Formula & Case & Functional & Remark & Result \\
\hline
tin–lutetium neutral-atom pair in isolation & most stable electronic state found, E = 0 for the dissociated atoms & scalar-relativistic LDA & not checked against measurements & interatomic potential at 1.5 Å 31.77 eV; interatomic potential at 1.6 Å 20.60 eV; interatomic potential at 1.8 Å 8.053 eV; interatomic potential at 2 Å 2.306 eV; interatomic potential at 2.2 Å -0.770 eV; interatomic potential at 2.4 Å -2.190 eV \\
arsenic–lead neutral-atom pair in isolation & most stable electronic state found, E = 0 for the dissociated atoms & scalar-relativistic CCSD(T) & not checked against measurements; lacks spin-orbit coupling, which matters here & interatomic potential at 1.1 Å 144.2 eV; interatomic potential at 1.2 Å 91.79 eV; interatomic potential at 1.3 Å 58.93 eV; interatomic potential at 1.4 Å 37.84 eV; interatomic potential at 1.5 Å 24.00 eV; interatomic potential at 1.6 Å 14.80 eV \\
an isolated pair of neutral Sr and In atoms & lowest electronic state found, relative to the separate atoms & scalar-relativistic Hartree-Fock & not checked against measurements & interatomic potential at 0.3 Å 10995.6 eV; interatomic potential at 0.35 Å 7533.5 eV; interatomic potential at 0.4 Å 5271.1 eV; interatomic potential at 0.45 Å 3725.3 eV; interatomic potential at 0.5 Å 2721.3 eV; interatomic potential at 0.6 Å 1567.4 eV \\
arsenic–zirconium neutral-atom pair in isolation & most stable electronic state found, E = 0 for the dissociated atoms & scalar-relativistic LDA & not checked against measurements & interatomic potential at 2.2 Å -4.984 eV \\
an isolated pair of neutral Kr and Zr atoms & lowest electronic state found, relative to the separate atoms & scalar-relativistic Hartree-Fock & not checked against measurements & interatomic potential at 2.2 Å 3.200 eV; interatomic potential at 2.4 Å 1.629 eV; interatomic potential at 2.6 Å 0.860 eV; interatomic potential at 2.8 Å 0.488 eV; interatomic potential at 3 Å 0.305 eV \\
lithium–xenon neutral-atom pair in isolation & most stable electronic state found, E = 0 for the dissociated atoms & scalar-relativistic r2SCAN & not checked against measurements & interatomic potential at 2.4 Å 0.465 eV; interatomic potential at 2.6 Å 0.267 eV; interatomic potential at 2.8 Å 0.165 eV; interatomic potential at 3 Å 0.107 eV; interatomic potential at 3.25 Å 0.062 eV; interatomic potential at 3.5 Å 0.030 eV \\
an isolated pair of neutral N and Br atoms & lowest electronic state found, relative to the separate atoms & scalar-relativistic r2SCAN & not checked against measurements & interatomic potential at 0.9 Å 66.84 eV; interatomic potential at 1 Å 37.99 eV; interatomic potential at 1.1 Å 20.56 eV; interatomic potential at 1.2 Å 10.22 eV; interatomic potential at 1.3 Å 4.180 eV; interatomic potential at 1.4 Å 0.732 eV \\
magnesium–chlorine neutral-atom pair in isolation & most stable electronic state found, E = 0 for the dissociated atoms & scalar-relativistic ωB97M-V & not checked against measurements & interatomic potential at 0.4 Å 996.9 eV; interatomic potential at 0.45 Å 755.2 eV; interatomic potential at 0.5 Å 558.8 eV; interatomic potential at 0.6 Å 315.3 eV; interatomic potential at 0.7 Å 189.7 eV; interatomic potential at 0.8 Å 121.3 eV \\